Relaxed structures from a DFT study of a Si vacancy near the interface of Si4O5N2 on Si(001)

They can include metastable forms and reference structures, such as a clean host or a free molecule. Learned potentials proposed many of the starting structures, and made any amorphous part.

A periodic cell (H6N22O54Si153, charge -2), relaxed in r2SCAN:
235
Lattice="11.5491 0 0 0 11.5491 0 -0.5436 -0.5228 28.8671" pbc="T T T"
O 10.953 7.048 0.147
O 3.147 11.425 0.069
O 0.435 11.25 0.183
Si 4.744 11.193 0.411
Si 10.356 11.256 0.431
Si 9.294 3.657 0.596
Si 2.246 3.591 0.676
Si 4.586 8.092 0.73
Si 5.299 3.443 0.874
Si 9.525 7.327 0.999
Si 2.314 7.671 1.079
O 4.865 9.689 1.069
Si 1.828 11.35 1.058
O 5.577 6.927 1.332
Si 9.49 1.508 1.764
Si 9.656 9.456 1.902
Si 5.446 1.315 1.972
Si 1.834 5.567 2.034
Si 1.805 1.829 2.207
Si 9.35 5.386 2.244
Si 5.562 5.493 2.201
Si 1.951 9.503 2.478
Si 7.527 0.36 2.748
Si 7.436 9.432 2.718
Si 11.285 1.827 3.382
Si 11.403 5.557 3.422
Si 11.403 9.484 3.485
Si 3.71 1.657 3.58
Si 7.465 5.44 3.611
Si 3.649 5.567 3.57
Si 3.928 9.499 3.726
Si 7.53 7.691 4.659
Si 11.323 -0.085 4.786
Si 11.349 7.528 4.8
Si 3.721 3.639 4.908
Si 11.348 3.694 4.853
Si 3.666 7.534 4.925
Si 7.497 0.978 4.971
Si 3.64 11.386 5.015
Si 7.489 3.495 5.113
Si 9.394 0.081 6.144
Si 9.393 7.619 6.136
Si 1.659 -0.081 6.229
Si 5.632 0.081 6.21
Si 1.741 3.68 6.221
Si 1.709 7.531 6.206
Si 5.663 7.629 6.156
Si 9.479 3.789 6.319
Si 5.557 3.775 6.383
Si 1.691 9.51 7.515
Si 5.64 9.602 7.477
Si 9.391 9.61 7.452
Si 1.702 1.796 7.624
Si 1.715 5.635 7.591
Si 5.606 5.763 7.613
Si 9.448 5.755 7.601
Si 5.545 1.852 7.714
Si 9.499 1.861 7.672
Si 3.656 9.565 8.826
Si 7.517 9.56 8.895
Si 11.323 9.567 8.865
Si -0.158 1.829 9.037
Si 3.61 1.807 9
Si 7.522 1.821 8.977
Si 3.655 5.704 8.953
Si 7.524 5.692 8.967
Si 11.359 5.683 8.986
Si -0.177 -0.129 10.342
Si 3.632 -0.141 10.303
Si 7.509 -0.111 10.335
Si 3.647 3.747 10.301
Si 7.51 3.742 10.302
Si -0.188 7.671 10.269
Si 3.636 7.681 10.254
Si 7.516 7.652 10.278
Si -0.185 3.755 10.351
Si 5.578 3.733 11.646
Si 9.418 3.687 11.65
Si 5.565 7.711 11.609
Si 9.448 7.659 11.629
Si 1.752 -0.145 11.72
Si 5.546 -0.122 11.672
Si 9.442 -0.117 11.697
Si 1.754 3.717 11.686
Si 1.729 7.64 11.661
Si 5.521 5.746 12.856
Si 9.462 5.666 12.852
Si 5.544 1.796 13.026
Si 1.737 5.658 12.978
Si 1.733 1.792 13.081
Si 9.425 1.794 13.077
Si 1.788 9.504 13.118
Si 9.433 9.532 13.09
Si 5.598 9.562 13.122
Si 7.498 5.812 14.056
Si -0.233 5.482 14.259
Si 3.68 5.718 14.322
Si 7.459 1.75 14.397
Si -0.173 9.451 14.421
Si -0.2 1.733 14.458
Si 3.661 1.841 14.454
Si 3.703 9.488 14.55
Si 7.538 9.652 14.527
Si 7.308 3.887 15.294
Si -0.144 7.396 15.544
Si 7.507 7.58 15.61
Si -0.208 -0.212 15.832
Si 3.724 -0.074 15.834
Si -0.278 3.642 15.838
Si 3.599 3.84 15.753
Si 3.721 7.503 15.898
Si 7.602 0.006 16.071
Si 9.051 3.875 16.749
Si 5.609 4.461 16.818
Si 9.468 7.108 16.779
Si 1.668 6.893 16.934
Si 1.732 0.188 17.038
Si 5.763 6.813 16.962
H 1.711 1.685 17.078
Si 1.689 4.386 17.071
Si 5.567 -0.033 17.325
N 9.275 5.447 17.404
Si 9.656 -0.032 17.495
O 8.293 2.783 17.802
O 1.343 7.849 18.243
O 5.357 10.114 18.226
O 6.026 3.957 18.369
N 9.763 7.64 18.428
N 5.638 1.346 18.454
O 6.268 6.976 18.523
O 9.444 10.241 18.487
O 10.217 1.119 18.562
Si 6.892 2.603 18.625
O 1.977 3.704 18.554
Si 9.7 6.006 18.938
Si 1.834 -0.063 19.367
O 11.136 5.438 19.44
Si 9.368 8.934 19.437
N 3.55 -0.113 19.632
O 3.401 8.659 19.567
Si 4.416 9.931 19.561
Si 1.792 8.368 19.696
Si 4.53 1.312 19.814
Si 7.134 7.036 19.893
N 1.034 1.478 19.964
Si 1.914 3.027 20.03
N 7.786 8.643 20.035
Si 10.858 1.312 20.056
O 7.398 2.294 20.126
N 8.481 5.89 20.108
N 1.173 9.982 20.062
N 3.469 2.512 20.588
O 1.347 7.089 20.685
O 7.536 -0.33 20.839
Si 0.438 5.684 20.808
O 10.357 9.017 20.776
O 5.391 9.684 20.827
O 10.596 -0.017 20.93
O 10.146 2.488 20.924
H 6.144 6.789 20.939
O 1.319 4.281 20.971
Si 6.994 9.713 21.094
Si -0.112 10.18 21.193
Si 7.034 1.164 21.256
N 5.353 1.152 21.372
Si 9.01 5.605 21.713
N 10.739 5.819 22.009
H 2.89 0.491 22.091
Si 3.853 1.595 22.095
O 8.604 4.123 22.221
Si 9.247 2.646 22.291
O 7.991 1.624 22.474
O 8.111 6.671 22.522
O 7.279 9.223 22.623
O 0.538 10.34 22.674
O 5.643 7.306 23.312
Si 7.218 7.75 23.309
O 10.168 2.419 23.59
O 3.881 2.041 23.662
H 1.189 4.566 23.706
Si 10.955 6.071 23.706
O 10.818 7.649 24.073
Si 0.993 10.834 24.181
H 7.033 4.358 24.29
N 0.848 5.338 24.264
O 3.208 7.954 24.272
O 2.492 -0.103 24.381
O 9.63 5.452 24.424
O 0.027 0.492 24.633
Si 4.701 7.4 24.63
Si 3.568 1 24.928
N 7.838 7.669 24.898
Si 10.451 1.598 24.959
N 0.866 9.403 25.1
N 7.109 4.88 25.152
O 4.937 0.236 25.323
Si 8.382 6.008 25.307
Si 10.897 8.668 25.343
O 4.619 5.936 25.351
O 9.777 9.828 25.373
O 9.154 0.829 25.541
Si 2.177 8.388 25.479
N 5.376 8.54 25.709
Si 1.336 5.433 25.925
O 10.948 2.663 26.046
Si 7.042 8.741 26.006
N 7.252 10.464 25.989
O 1.752 6.976 26.144
O 3.053 1.863 26.195
Si 5.743 5.063 26.171
Si 8.881 10.919 26.2
O 2.496 4.384 26.329
Si 5.895 -0.169 26.596
O 2.951 9.261 26.571
O 10.857 7.833 26.724
N 5.112 3.584 26.76
N 8.865 6.073 26.924
Si 3.419 3.239 27.033
N -0.008 5.145 26.96
Si 4.447 8.956 27.076
O 6.4 1.193 27.317
Si -0.369 3.517 27.397
Si 10.462 6.399 27.408
O 6.311 5.874 27.468
O 7.396 8.27 27.521
N 5.028 10.432 27.748
O 9.245 10.895 27.769
Si 6.107 2.689 27.919
Si 7.631 6.701 27.968
O 4.364 7.631 27.997
O 0.865 2.819 28.15
O 7.55 3.287 28.341
O 10.009 3.441 28.479
H 1.221 7.363 28.589
N 3.268 3.093 28.771

A periodic cell (H6N22O54Si153), relaxed in r2SCAN:
235
Lattice="11.5491 0 0 0 11.5491 0 -0.5436 -0.5228 28.8671" pbc="T T T"
O 10.947 7.045 0.131
O 3.17 11.345 0.118
O 0.422 11.268 0.162
Si 10.341 11.271 0.386
Si 4.775 11.166 0.454
Si 2.251 3.587 0.644
Si 9.291 3.649 0.572
Si 5.31 3.479 0.838
Si 4.617 8.125 0.806
Si 9.508 7.265 0.963
Si 1.81 11.358 1.04
Si 2.331 7.641 1.057
O 4.944 9.702 1.242
O 5.627 6.99 1.431
Si 9.499 1.502 1.751
Si 9.657 9.409 1.817
Si 5.441 1.355 1.952
Si 1.832 5.549 2.018
Si 1.804 1.833 2.185
Si 9.358 5.356 2.243
Si 5.576 5.5 2.207
Si 1.802 9.473 2.39
Si 7.512 0.459 2.784
Si 7.625 9.564 2.938
Si 11.29 1.823 3.373
Si 11.409 5.539 3.411
Si 3.649 5.538 3.547
Si 11.316 9.467 3.506
Si 3.712 1.685 3.552
Si 7.474 5.415 3.605
Si 3.608 9.491 3.803
Si 7.524 7.657 4.681
Si 11.324 -0.082 4.78
Si 11.349 7.504 4.791
Si 3.729 3.638 4.912
Si 11.357 3.686 4.85
Si 3.68 7.48 4.922
Si 7.516 1 5.014
Si 3.669 11.445 5.014
Si 7.506 3.503 5.141
Si 9.412 7.637 6.138
Si 1.667 -0.095 6.22
Si 5.654 0.08 6.228
Si 9.415 0.094 6.164
Si 1.746 3.677 6.218
Si 1.704 7.544 6.207
Si 5.658 7.646 6.173
Si 9.498 3.792 6.328
Si 5.562 3.773 6.386
Si 1.7 9.513 7.524
Si 5.645 9.609 7.503
Si 9.398 9.621 7.464
Si 1.717 1.794 7.618
Si 1.725 5.635 7.583
Si 5.614 5.761 7.616
Si 9.441 5.759 7.6
Si 5.548 1.858 7.726
Si 9.512 1.872 7.689
Si 3.657 9.57 8.84
Si 7.529 9.562 8.908
Si 11.331 9.574 8.875
Si -0.141 1.826 9.037
Si 3.615 1.808 9.007
Si 7.529 1.822 8.984
Si 3.661 5.713 8.952
Si 7.528 5.698 8.975
Si 11.365 5.7 8.972
Si 3.638 -0.135 10.314
Si 7.516 -0.106 10.343
Si 7.513 3.746 10.305
Si -0.171 3.762 10.339
Si 3.657 3.753 10.3
Si -0.179 7.677 10.274
Si 3.644 7.683 10.26
Si 7.522 7.654 10.289
Si -0.167 -0.124 10.351
Si 5.583 3.737 11.65
Si 9.429 3.691 11.642
Si 5.571 7.716 11.616
Si 9.457 7.662 11.635
Si 1.759 -0.141 11.728
Si 5.553 -0.119 11.678
Si 9.45 -0.113 11.703
Si 1.762 3.731 11.685
Si 1.736 7.647 11.668
Si 5.525 5.75 12.859
Si 9.472 5.667 12.852
Si 5.551 1.8 13.029
Si 1.743 5.665 12.982
Si 1.74 1.801 13.079
Si 9.434 1.801 13.074
Si 1.797 9.51 13.125
Si 9.441 9.536 13.094
Si 5.604 9.566 13.129
Si 7.505 5.814 14.053
Si -0.226 5.484 14.261
Si 3.685 5.724 14.325
Si 7.468 1.754 14.393
Si -0.165 9.455 14.423
Si -0.192 1.74 14.457
Si 3.667 1.847 14.454
Si 7.545 9.658 14.528
Si 3.71 9.493 14.555
Si 7.315 3.889 15.291
Si -0.138 7.399 15.544
Si 7.514 7.582 15.604
Si -0.199 -0.206 15.829
Si 3.728 -0.067 15.835
Si -0.272 3.644 15.842
Si 3.603 3.845 15.753
Si 3.726 7.508 15.9
Si 7.609 0.012 16.07
Si 9.055 3.876 16.749
Si 5.616 4.464 16.816
Si 9.473 7.11 16.778
Si 1.672 6.898 16.939
Si 1.737 0.192 17.04
Si 5.768 6.817 16.959
H 1.717 1.689 17.066
Si 1.697 4.389 17.077
Si 5.571 -0.028 17.327
N 9.279 5.449 17.398
Si 9.663 -0.029 17.494
O 8.296 2.781 17.792
O 1.344 7.856 18.239
O 5.359 10.116 18.217
N 5.642 1.351 18.45
O 6.033 3.96 18.361
N 9.764 7.642 18.422
O 6.271 6.981 18.516
O 9.446 10.241 18.475
O 10.226 1.123 18.553
Si 6.897 2.606 18.624
O 1.987 3.704 18.553
Si 9.703 6.009 18.934
Si 1.839 -0.059 19.372
O 11.14 5.44 19.43
Si 9.369 8.937 19.431
N 3.555 -0.109 19.626
O 3.404 8.662 19.558
Si 4.42 9.933 19.556
Si 1.796 8.372 19.695
Si 4.534 1.316 19.813
Si 7.134 7.04 19.889
N 1.04 1.481 19.96
Si 1.921 3.029 20.032
N 7.788 8.646 20.03
Si 10.864 1.317 20.051
O 7.404 2.297 20.123
N 8.48 5.894 20.101
N 1.177 9.987 20.064
N 3.474 2.513 20.592
O 1.349 7.092 20.68
O 7.543 -0.328 20.833
Si 0.442 5.687 20.798
O 10.358 9.019 20.768
O 5.395 9.686 20.822
O 10.6 -0.012 20.925
O 10.15 2.494 20.912
H 6.143 6.793 20.935
O 1.322 4.285 20.968
Si 6.997 9.717 21.088
Si -0.114 10.181 21.187
Si 7.041 1.165 21.252
N 5.359 1.151 21.369
Si 9.008 5.604 21.704
N 10.738 5.821 21.998
H 2.893 0.491 22.093
Si 3.862 1.591 22.094
O 8.605 4.125 22.218
Si 9.25 2.649 22.277
O 7.998 1.624 22.47
O 8.11 6.663 22.529
O 7.283 9.225 22.62
O 0.525 10.332 22.677
O 5.639 7.318 23.316
Si 7.217 7.753 23.3
O 10.176 2.423 23.577
O 3.898 2.02 23.67
H 1.227 4.599 23.674
Si 10.956 6.068 23.69
O 10.814 7.645 24.066
Si 0.982 10.829 24.176
H 7.03 4.35 24.269
N 0.849 5.337 24.255
O 3.202 7.965 24.279
O 2.484 -0.116 24.383
O 9.639 5.447 24.425
O 0.018 0.485 24.642
Si 4.691 7.401 24.625
Si 3.56 0.983 24.925
Si 10.438 1.592 24.938
N 7.831 7.662 24.898
N 7.103 4.873 25.131
N 0.858 9.403 25.11
O 4.604 5.931 25.342
Si 8.38 5.999 25.282
Si 10.89 8.663 25.331
O 4.912 0.205 25.361
O 9.763 9.818 25.366
O 9.13 0.825 25.506
Si 2.168 8.387 25.484
N 5.367 8.517 25.738
Si 1.335 5.43 25.908
Si 7.038 8.726 26.01
N 7.237 10.448 25.999
O 10.914 2.647 26.051
Si 5.735 5.054 26.14
O 1.748 6.972 26.15
O 3.041 1.851 26.194
Si 8.864 10.919 26.166
O 2.495 4.383 26.324
Si 5.885 -0.188 26.616
O 2.943 9.241 26.598
N 5.113 3.569 26.733
O 10.841 7.827 26.718
N 8.855 6.047 26.91
Si 3.417 3.231 27.003
N -0.009 5.136 26.952
Si 4.44 8.948 27.09
O 6.391 1.173 27.342
Si -0.373 3.509 27.38
Si 10.453 6.388 27.382
O 6.285 5.859 27.458
O 7.398 8.251 27.529
O 9.23 10.919 27.744
N 5.035 10.407 27.793
Si 6.112 2.688 27.885
Si 7.616 6.672 27.936
O 0.867 2.808 28.132
O 4.378 7.676 28.084
O 7.56 3.279 28.316
O 10.031 3.436 28.502
H 1.288 7.314 28.547
N 3.274 3.099 28.756

A periodic cell (H6N22O54Si153), relaxed in HSE06:
235
Lattice="11.5491 0 0 0 11.5491 0 -0.5436 -0.5228 28.8671" pbc="T T T"
O 10.945 7.039 0.127
O 3.167 11.335 0.138
O 0.418 11.265 0.187
Si 10.34 11.268 0.408
Si 4.769 11.154 0.465
Si 9.292 3.636 0.58
Si 2.25 3.587 0.653
Si 5.293 3.47 0.845
Si 4.616 8.12 0.821
Si 9.511 7.262 0.96
Si 2.332 7.636 1.086
Si 1.809 11.353 1.057
O 4.944 9.695 1.254
O 5.619 6.978 1.439
Si 9.504 1.498 1.771
Si 9.662 9.404 1.829
Si 5.437 1.346 1.961
Si 1.839 5.543 2.041
Si 1.809 1.831 2.196
Si 9.365 5.353 2.243
Si 5.568 5.492 2.215
Si 1.802 9.471 2.409
Si 7.515 0.462 2.804
Si 7.633 9.565 2.956
Si 11.296 1.822 3.385
Si 11.41 5.537 3.421
Si 11.315 9.465 3.52
Si 3.715 1.68 3.564
Si 7.477 5.413 3.607
Si 3.651 5.535 3.565
Si 3.613 9.49 3.816
Si 7.528 7.652 4.686
Si 11.324 -0.082 4.789
Si 11.35 7.501 4.801
Si 3.733 3.633 4.924
Si 11.358 3.685 4.86
Si 3.681 7.478 4.935
Si 7.516 1.013 5.029
Si 3.669 11.445 5.028
Si 7.509 3.508 5.154
Si 9.414 7.636 6.146
Si 1.666 -0.095 6.228
Si 5.655 0.086 6.238
Si 9.417 0.099 6.171
Si 1.748 3.676 6.225
Si 1.704 7.544 6.215
Si 5.662 7.647 6.178
Si 9.502 3.793 6.337
Si 5.564 3.775 6.397
Si 1.702 9.513 7.528
Si 5.649 9.613 7.506
Si 9.399 9.623 7.465
Si 1.717 1.794 7.623
Si 1.727 5.635 7.589
Si 5.616 5.764 7.622
Si 9.443 5.761 7.606
Si 5.549 1.861 7.734
Si 9.514 1.873 7.694
Si 3.66 9.572 8.84
Si 7.532 9.564 8.91
Si 11.332 9.576 8.876
Si -0.139 1.828 9.043
Si 3.615 1.809 9.011
Si 7.532 1.822 8.986
Si 3.663 5.716 8.955
Si 7.53 5.699 8.978
Si 11.367 5.702 8.976
Si 3.64 -0.135 10.315
Si 7.519 -0.105 10.344
Si 7.516 3.746 10.304
Si -0.168 3.764 10.34
Si 3.659 3.756 10.3
Si -0.178 7.681 10.273
Si 3.646 7.687 10.26
Si 7.525 7.656 10.289
Si -0.166 -0.124 10.352
Si 5.586 3.736 11.645
Si 9.432 3.692 11.639
Si 5.572 7.719 11.613
Si 9.459 7.666 11.633
Si 1.76 -0.14 11.728
Si 5.556 -0.119 11.677
Si 9.452 -0.112 11.702
Si 1.764 3.734 11.684
Si 1.737 7.65 11.665
Si 5.527 5.75 12.848
Si 9.476 5.67 12.845
Si 5.554 1.802 13.024
Si 1.746 5.669 12.978
Si 1.742 1.804 13.074
Si 9.437 1.804 13.07
Si 1.798 9.511 13.123
Si 9.442 9.538 13.092
Si 5.607 9.566 13.126
Si 7.506 5.816 14.038
Si -0.223 5.488 14.255
Si 3.691 5.723 14.314
Si -0.189 1.745 14.45
Si 3.67 1.848 14.446
Si 7.471 1.755 14.387
Si -0.165 9.457 14.42
Si 3.712 9.491 14.55
Si 7.546 9.66 14.525
Si 7.319 3.893 15.278
Si -0.135 7.4 15.541
Si 7.517 7.577 15.589
Si 3.607 3.847 15.74
Si -0.199 -0.199 15.82
Si 3.725 -0.066 15.825
Si -0.271 3.651 15.832
Si 3.735 7.501 15.887
Si 7.607 0.016 16.064
Si 9.055 3.88 16.741
Si 5.619 4.466 16.799
Si 9.472 7.103 16.768
Si 5.777 6.815 16.95
Si 1.682 6.893 16.924
Si 1.737 0.209 17.026
H 1.717 1.708 17.032
Si 1.7 4.389 17.063
Si 5.563 -0.02 17.32
N 9.284 5.448 17.397
Si 9.662 -0.024 17.485
O 8.288 2.779 17.769
O 1.373 7.846 18.229
O 5.353 10.129 18.21
O 6.03 3.957 18.34
N 5.634 1.359 18.436
N 9.751 7.647 18.407
O 1.984 3.709 18.54
O 6.287 6.985 18.503
O 9.444 10.241 18.454
O 10.223 1.119 18.55
Si 6.892 2.605 18.606
Si 9.7 6.019 18.931
Si 1.84 -0.049 19.357
O 11.136 5.46 19.432
Si 9.37 8.945 19.417
N 3.554 -0.098 19.613
O 3.412 8.672 19.557
Si 4.42 9.947 19.55
Si 1.808 8.375 19.683
Si 4.531 1.326 19.801
N 1.04 1.488 19.944
Si 7.141 7.054 19.88
Si 10.867 1.313 20.045
Si 1.918 3.038 20.019
N 7.792 8.66 20.025
N 1.187 9.991 20.043
O 7.402 2.292 20.101
N 8.484 5.91 20.103
N 3.468 2.517 20.582
O 1.354 7.102 20.672
O 10.37 9.024 20.741
O 7.541 -0.322 20.849
Si 0.443 5.702 20.794
O 5.398 9.701 20.811
O 10.618 -0.017 20.915
O 10.152 2.476 20.92
H 6.144 6.812 20.924
O 1.321 4.297 20.951
Si 6.996 9.723 21.087
Si 7.035 1.174 21.24
Si -0.1 10.178 21.171
N 5.356 1.165 21.35
Si 9.014 5.615 21.703
N 10.743 5.839 21.998
H 2.896 0.488 22.079
Si 3.859 1.592 22.08
O 8.626 4.13 22.204
Si 9.248 2.647 22.276
O 7.98 1.645 22.46
O 8.099 6.659 22.528
O 7.271 9.216 22.613
O 0.538 10.32 22.661
O 5.628 7.317 23.317
Si 7.205 7.748 23.295
O 10.153 2.408 23.587
O 3.904 2.01 23.658
H 1.236 4.623 23.663
Si 10.952 6.075 23.692
O 10.807 7.646 24.08
Si 0.982 10.821 24.162
H 7.037 4.336 24.284
N 0.838 5.335 24.258
O 3.201 7.952 24.288
O 2.475 -0.105 24.372
O 9.63 5.454 24.414
O 0.004 0.466 24.62
Si 4.691 7.396 24.633
Si 3.559 0.983 24.916
Si 10.436 1.575 24.941
N 7.816 7.662 24.894
N 7.106 4.871 25.137
N 0.861 9.398 25.103
O 4.614 5.928 25.347
Si 8.375 6.006 25.277
Si 10.894 8.66 25.344
O 4.9 0.196 25.365
O 9.76 9.804 25.402
O 9.137 0.809 25.529
Si 2.165 8.376 25.487
N 5.36 8.514 25.746
Si 1.327 5.423 25.909
Si 7.03 8.724 26.012
N 7.231 10.447 26.014
O 10.932 2.623 26.051
Si 5.741 5.052 26.147
O 3.049 1.861 26.18
O 1.743 6.962 26.151
Si 8.861 10.909 26.192
O 2.489 4.382 26.329
Si 5.87 -0.195 26.621
O 2.936 9.225 26.603
N 5.112 3.574 26.747
O 10.859 7.819 26.725
N -0.02 5.124 26.946
N 8.858 6.059 26.901
Si 3.416 3.233 27.004
Si 4.433 8.939 27.1
O 6.365 1.169 27.347
Si -0.381 3.497 27.377
Si 10.455 6.384 27.38
O 6.295 5.857 27.46
O 7.395 8.248 27.527
N 5.022 10.4 27.799
O 9.22 10.911 27.77
Si 6.097 2.681 27.897
Si 7.623 6.674 27.929
O 4.37 7.674 28.1
O 0.852 2.817 28.155
O 7.539 3.257 28.353
O 10.007 3.416 28.479
H 1.289 7.296 28.576
N 3.265 3.093 28.756

A periodic cell (H6N22O54Si153, charge -1, net moment 1 μB), relaxed in HSE06:
235
Lattice="11.5491 0 0 0 11.5491 0 -0.5436 -0.5228 28.8671" pbc="T T T"
O 10.93 7.091 0.144
O 3.167 11.333 0.15
O 0.411 11.256 0.214
Si 10.33 11.29 0.446
Si 4.774 11.176 0.484
Si 9.299 3.674 0.58
Si 2.24 3.597 0.661
Si 4.628 8.134 0.833
Si 5.268 3.495 0.85
Si 9.494 7.303 0.992
Si 2.344 7.641 1.098
Si 1.809 11.348 1.075
O 4.963 9.71 1.252
O 5.63 6.986 1.439
Si 9.521 1.567 1.766
Si 9.597 9.444 1.883
Si 5.441 1.389 1.963
Si 1.839 5.547 2.052
Si 1.817 1.833 2.205
Si 5.581 5.501 2.223
Si 9.35 5.372 2.251
Si 1.813 9.466 2.431
Si 7.531 0.528 2.74
Si 7.646 9.666 3.16
Si 11.303 1.831 3.385
Si 11.403 5.538 3.422
Si 11.31 9.454 3.513
Si 3.721 1.682 3.569
Si 7.474 5.371 3.638
Si 3.658 5.534 3.567
Si 3.651 9.476 3.81
Si 7.531 7.588 4.668
Si 11.341 7.494 4.807
Si 11.323 11.456 4.777
Si 3.735 3.63 4.927
Si 11.355 3.685 4.863
Si 3.688 7.469 4.945
Si 7.518 0.967 4.999
Si 3.673 11.432 5.021
Si 7.505 3.438 5.1
Si 9.406 0.05 6.147
Si 9.397 7.589 6.144
Si 1.667 -0.106 6.214
Si 5.667 0.042 6.216
Si 1.747 3.668 6.221
Si 1.704 7.529 6.212
Si 5.68 7.602 6.177
Si 9.479 3.763 6.315
Si 5.584 3.746 6.379
Si 9.399 9.585 7.45
Si 1.701 9.501 7.52
Si 5.649 9.576 7.492
Si 1.717 1.779 7.613
Si 1.727 5.621 7.589
Si 5.616 5.728 7.617
Si 9.448 5.723 7.601
Si 5.556 1.825 7.707
Si 9.511 1.836 7.664
Si 3.662 9.55 8.83
Si 7.532 9.542 8.897
Si 11.328 9.552 8.865
Si -0.146 1.805 9.024
Si 3.623 1.787 8.992
Si 7.534 1.798 8.967
Si 3.666 5.689 8.951
Si 7.532 5.674 8.971
Si 11.366 5.672 8.974
Si 3.64 -0.154 10.303
Si -0.167 -0.144 10.339
Si 7.519 -0.125 10.331
Si -0.166 3.735 10.334
Si 3.658 3.729 10.293
Si 7.517 3.72 10.292
Si 7.525 7.635 10.278
Si -0.177 7.657 10.264
Si 3.644 7.666 10.252
Si 5.588 3.716 11.636
Si 9.432 3.672 11.632
Si 9.459 7.648 11.624
Si 5.573 7.701 11.604
Si 1.759 -0.158 11.717
Si 5.556 -0.136 11.666
Si 9.451 -0.129 11.692
Si 1.765 3.708 11.678
Si 1.737 7.63 11.658
Si 5.527 5.731 12.839
Si 9.476 5.652 12.836
Si 5.554 1.784 13.017
Si 1.746 5.649 12.97
Si 1.742 1.783 13.07
Si 9.436 1.786 13.063
Si 1.796 9.493 13.115
Si 9.442 9.522 13.084
Si 5.606 9.551 13.117
Si 7.507 5.801 14.031
Si -0.224 5.474 14.248
Si 3.691 5.707 14.307
Si -0.191 1.731 14.445
Si 7.47 1.741 14.382
Si 3.67 1.833 14.441
Si -0.166 9.444 14.415
Si 3.711 9.478 14.541
Si 7.546 9.646 14.518
Si 7.319 3.881 15.274
Si -0.136 7.386 15.537
Si 7.518 7.563 15.583
Si 3.605 3.833 15.736
Si -0.2 -0.212 15.817
Si 3.725 -0.08 15.821
Si -0.272 3.639 15.826
Si 3.735 7.488 15.879
Si 7.605 0.004 16.06
Si 9.054 3.872 16.738
Si 5.617 4.457 16.792
Si 9.471 7.092 16.766
Si 5.778 6.805 16.945
Si 1.683 6.883 16.919
Si 1.736 0.2 17.021
H 1.718 1.698 17.031
Si 1.698 4.38 17.057
Si 5.562 -0.029 17.316
N 9.281 5.439 17.401
Si 9.662 -0.031 17.481
O 8.286 2.771 17.769
O 1.376 7.837 18.228
O 5.351 10.123 18.213
O 6.027 3.95 18.337
N 5.632 1.351 18.434
N 9.748 7.64 18.407
O 10.22 1.115 18.548
O 1.979 3.706 18.54
O 6.286 6.979 18.5
O 9.447 10.236 18.455
Si 6.889 2.6 18.602
Si 9.694 6.013 18.934
Si 1.836 -0.053 19.353
O 11.129 5.455 19.44
Si 9.37 8.939 19.416
N 3.55 -0.102 19.614
O 3.41 8.669 19.563
Si 4.418 9.944 19.552
Si 1.805 8.37 19.681
Si 4.527 1.322 19.798
N 1.036 1.485 19.943
Si 7.137 7.054 19.878
Si 10.862 1.31 20.043
Si 1.913 3.035 20.018
N 7.79 8.659 20.022
N 1.183 9.986 20.041
O 7.397 2.294 20.099
N 8.48 5.911 20.107
N 3.465 2.515 20.578
O 1.35 7.099 20.672
O 10.368 9.021 20.743
O 7.538 -0.32 20.841
Si 0.437 5.7 20.8
O 5.397 9.701 20.812
O 10.612 -0.021 20.911
O 10.147 2.473 20.92
H 6.138 6.816 20.922
O 1.314 4.293 20.953
Si 6.996 9.724 21.084
Si 7.032 1.175 21.236
Si -0.101 10.177 21.171
N 5.352 1.164 21.346
Si 9.009 5.622 21.71
N 10.738 5.849 22.005
H 2.895 0.49 22.078
Si 3.857 1.594 22.079
O 8.624 4.133 22.204
Si 9.244 2.65 22.278
O 7.975 1.648 22.457
O 8.091 6.67 22.528
O 7.277 9.227 22.61
O 0.54 10.333 22.658
O 5.628 7.34 23.322
Si 7.206 7.763 23.303
O 10.145 2.413 23.588
O 3.905 2.02 23.651
H 1.202 4.62 23.686
Si 10.945 6.098 23.7
O 10.802 7.671 24.082
Si 0.983 10.838 24.162
H 7.044 4.353 24.298
N 0.834 5.363 24.261
O 3.205 7.979 24.287
O 2.476 -0.088 24.368
O 9.621 5.477 24.416
O 0.007 0.486 24.613
Si 4.693 7.42 24.642
Si 3.561 1 24.919
N 7.816 7.684 24.899
Si 10.442 1.595 24.951
N 7.105 4.896 25.146
N 0.862 9.417 25.101
O 4.614 5.951 25.35
Si 8.373 6.029 25.294
O 4.901 0.212 25.367
Si 10.893 8.683 25.352
O 9.762 9.829 25.41
Si 2.17 8.402 25.489
O 9.152 0.831 25.557
N 5.361 8.538 25.752
Si 1.324 5.451 25.915
O 10.953 2.661 26.034
Si 7.03 8.749 26.021
N 7.234 10.472 26.021
O 1.749 6.988 26.147
O 3.045 1.885 26.171
Si 5.739 5.074 26.157
Si 8.866 10.928 26.219
O 2.481 4.399 26.316
Si 5.87 -0.172 26.631
O 2.94 9.253 26.601
N 5.106 3.597 26.749
O 10.864 7.841 26.728
N 8.859 6.09 26.913
Si 3.41 3.257 27.004
N -0.017 5.159 26.955
Si 4.433 8.963 27.112
O 6.36 1.197 27.344
Si -0.383 3.529 27.375
Si 10.453 6.414 27.403
O 6.295 5.884 27.462
O 7.395 8.271 27.532
N 5.02 10.425 27.805
O 9.223 10.917 27.791
Si 6.085 2.704 27.915
Si 7.621 6.698 27.949
O 4.366 7.693 28.103
O 0.824 2.828 28.169
O 7.524 3.28 28.368
O 9.976 3.483 28.434
H 1.301 7.294 28.586
N 3.246 3.119 28.744
